DFT results

When BiSb3SeTe5 (Pm) is calculated with r2SCAN+D3(BJ), the mean distance from Sb to its 6 nearest neighbours is 3.042 Å and the mean distance from Bi to its 6 nearest neighbours is 3.105 Å.